compound  space group  functional  result
CaYNi₂In₄  Amm2  r2SCAN  average volume of calcium atoms by Bader partitioning 14.1 Å3; average volume of yttrium atoms by Bader partitioning 17.1 Å3; average volume of nickel atoms by Bader partitioning 18.4 Å3; average volume of indium atoms by Bader partitioning 24.8 Å3
BaAgBi  P6̄m2  r2SCAN+rVV10  solar energy absorption of an opaque layer 58 %; light transmittance τv of a 10 nm layer 28 %; hyperbolic bandwidth 0.00 eV; absorptive part ε2 of the interband dielectric function averaged from 800 to 2500 nm 5.9
La₂Ni₉Al  Cmmm  r2SCAN  magnetic polarization J 0.11 T; spin polarisation at the Fermi level -41 %
Sr2Pd4InGa3  P-4m2  r2SCAN  incompressibility 84 GPa
MgTa₅Ir₆  Immm  r2SCAN  EFG tensor eigenvalue Vzz for Mg -0.68 ×10²¹ V/m²; (Vxx − Vyy)/Vzz at the Mg site 0.09; magnitude of CQ(Mg) 3.26 MHz; maximum magnesium nuclear quadrupole resonance (NQR) frequency 0.976 MHz
NbMnCoRu  F-43m  r2SCAN  E_form -0.24 eV/atom
RbAg₂TcCl₈  P1̄  r2SCAN+rVV10  magnetization M 0.00 μB/atom
TiIr₂Cu  P4/mmm  r2SCAN  magnetic moment at the Ti site -0.05 μB; magnetic moment at the Ir site 0.17 μB; magnetic moment at the Cu site 0.08 μB
Ca₅Ni₂Sb  I4/mcm  r2SCAN  perceptual lightness L* 70; a* 1; CIE b* 3; CIELAB chroma C* 3
MgHgS₂  Cm  r2SCAN  calculated bandgap 1.48 eV
elpasolite Cs₂NaAmCl₆  -  HSE06  calculated bandgap 3.01 eV
HfPd₈Zn₂  C2/m  r2SCAN  maximum ρλ over the transport axes 21.4 ×10⁻¹⁶ Ω m²